Computed values

hexagonal Sc$_2$O$_2$S(0001) on a rhombohedral GaF$_3$(0001) substrate; r2SCAN+rVV10; shortest distance across: 1.80 Å
tetragonal FePt(100) on an antiperovskite Sr$_3$BiN(110) substrate; r2SCAN+rVV10; shortest distance across: 2.97 Å; interface dipole: 3.21 eV